| crystal | system | theory | remark | result |
|---|---|---|---|---|
| yttrium-doped tetragonal ZrO<sub>2</sub> (space group P42/nmc) with Y on 6.25% of its cation sites and compensating vacancies on 1.56% of its O sites | clamped to the polar phase's (111) plane at +2% biaxial strain, in its own lowest orientation, one quasi-random Zr30Y2O63 cell | r2SCAN+rVV10 | this method missed its lab check; the tetragonal cell is distorted, and is tetragonal only on average; functionals disagree widely | mean strain-clamped static permittivity, electronic plus ionic 37.3; static κ normal to the film at fixed strain, fourfold axis about 55° off the film normal 27.4; smallest principal component of the clamped static dielectric tensor 20.3; intermediate principal low-frequency dielectric constant at constant strain, ionic plus electronic 33.4; highest principal component of the static clamped-strain permittivity 58.1 |
| H<sub>2</sub>S on GaAs(100)(2×2) terminated by As dimers carrying one H per dimer | coverage 0.78 per nm², intact | r2SCAN+rVV10 | - | min. nonbonded d(S···As), S in adsorbate, As in surface 3.54 angstrom; largest Δr(S–H) upon adsorption 0.006 angstrom |
| amorphous Al<sub>2</sub>O<sub>3</sub> surface with an OH density of 7.2 nm⁻² | reaction [C2H5S]* + MoO2Cl2 → Cl* + [C2H5S]MoO2Cl at a full inhibitor layer of ethanethiol (bound by EtSH + OH* → C2H5S* + H2O; 4.5 per nm²), less one molecule per cell,, 1.11 nm² cell, gas at 10 Pa | transition-state theory on r2SCAN+rVV10 | not checked against measurements; one patch of a glass that a learned potential made; the slab has a lower form; with estimated vibrations | base-10 logarithm of the per-site net rate in s⁻¹ at 250 °C, assuming no competing reactions 2.8; base-10 logarithm of the per-site net rate in s⁻¹ at 400 °C, assuming no competing reactions 1.8; base-10 logarithm of the per-site net rate in s⁻¹ at 550 °C, assuming no competing reactions 1.2 |
| single Si adatom on bare CoSi2(111), ending in a Si-Co-Si trilayer | - | r2SCAN+rVV10 | this method missed its lab check on barriers | adatom migration barrier for hopping in the most favorable direction 0.845 eV |
| amorphous SiO<sub>2</sub> surface with an OH density of 4.1 nm⁻² | reaction [C4H9O3P]H* + HfCp(NMe2)3 → [C4H9O3P]Hf(C5H5)(NMe2)2* + HNMe2 (HfCp(NMe2)3 = (cyclopentadienyl)tris(dimethylamido)hafnium) at a full inhibitor layer of butylphosphonic acid (bound by BuPO3H2 + OH* → PC4H10O3* + H2O; 3.4 per nm²), less one molecule per cell,, 1.45 nm² cell, gas at 10 Pa | transition-state theory on HSE06-D3(BJ)//r2SCAN+rVV10 | not checked against measurements; an upper limit; one patch of a glass that a learned potential made; the slab has a lower form; with estimated vibrations | decadic logarithm of the reaction probability per incident molecule at 250 °C 0.0 |
| amorphous 1:2:1 indium-gallium-zinc oxide | Ga atom (bonded to 5 O; 2.56 Å from the defect) at interstitial H (charge -1; as a hydroxyl; nearest metals Ga at 2.5 Å, Ga at 2.6 Å, Ga at 2.9 Å, Ga at 3.0 Å and Zn at 3.2 Å) | HSE06 on r2SCAN geometries | such values missed their lab check; a learned potential made the glass; metals trap two of the electrons, and in HSE06 such forms are almost never as stable as charge +1 | ⁷¹Ga C_Q -13.2 MHz |
| gas-phase reaction GaH2(NEtMe) → GaH2(NHMe) + C2H4 | - | PBE0-D3(BJ) | - | magnitude of the imaginary frequency at the transition state 490 cm⁻¹; breaking C-H bond length in the transition state 1.849 angstrom; breaking N-C bond length in the transition state 1.546 angstrom; length of the incipient N-H bond at the first-order saddle point 1.105 angstrom |
| an O vacancy holding one H in amorphous In2O3 | mean over sites | HSE06 | a learned potential made the glass; not checked against measurements; in r2SCAN it would probably ionise first at some sites | lowest single-hop barrier from metal-bound H to hydroxyl, charge state +1 1.23 eV |